Computed values

silicon(IV) chloride (#217) by HSE06+D3 -> ρ 1.539 g/cm3, mean nearest-neighbour (NN) spacing 2.016 Å, lattice constant a 7.158 Å, average distance from the Cl site to the atoms in its nearest-neighbour shell 2.016 Å; vs expt.: SiCl4 (phase not stated): density = 1.9 g/cm³ (solid)